Compound, Case, Functional, Remark, Result
the reaction Ru(CO)5* → Ru(CO)4* + CO* on Ru(0001), -, harmonic transition-state theory on optB88-vdW//rev-vdW-DF2, the same calculation in rev-vdW-DF2 missed its lab check on barriers; a ligand is bound by another atom than usual; it probably has a faster way to split, log10 of the forward rate constant in s⁻¹ at 200 °C 12.8; log10 of the forward rate constant in s⁻¹ at 300 °C 12.8; log10 of the forward rate constant in s⁻¹ at 400 °C 12.8
elementary step CH3OH(ad) → CH3O(ad) + H(ad) on acac-modified Rh(211) (ligand density 1.7 nm⁻²), "1.78 nm² cell, acac: acetylacetonate", harmonic transition-state theory on rev-vdW-DF2, "this method missed its lab check on clean surfaces' barriers; the barrier may be too high, as the path starts above the reactants' lowest state", "log10 of the forward rate constant in s⁻¹ at 200 °C 6.5; log10 of the forward rate constant in s⁻¹ at 300 °C 7.7; log10 of the forward rate constant in s⁻¹ at 400 °C 8.6; log10 of the reverse rate constant in s⁻¹ at 300 °C, per site at unit coverages 4.2"
reaction Cu(cyclo[CCHCHCHCH])* → Cu* + cyclo[CCHCHCHCH]* on Al/Cu-terminated η2-CuAl(001) (axes b < c < a), -, harmonic transition-state theory on RPBE//rev-vdW-DF2, -, "log10 of the forward rate constant in s⁻¹ at 200 °C 6.7; log10 of the forward rate constant in s⁻¹ at 300 °C 7.7; log10 of the forward rate constant in s⁻¹ at 400 °C 8.4; log10 of the reverse rate constant in s⁻¹ at 300 °C, per site at unit coverages 8.0"
the reaction Ir(CH2CHCH2)(CO)3* + O* → Ir(CO)3* + CH2CH(CH2)O* on Ir(100), -, harmonic transition-state theory on r2SCAN+rVV10//rev-vdW-DF2, the same calculation in rev-vdW-DF2 missed its lab check on barriers; no saddle was found on the path, "log₁₀(k_1/s⁻¹), forward step, per site with θ = 1 for each adsorbed reactant, T = 200 °C -10.9; log₁₀(k_1/s⁻¹), forward step, per site with θ = 1 for each adsorbed reactant, T = 300 °C -6.4; log₁₀(k_1/s⁻¹), forward step, per site with θ = 1 for each adsorbed reactant, T = 400 °C -3.2; log10 of the reverse rate constant in s⁻¹ at 300 °C, per site at unit coverages -8.3"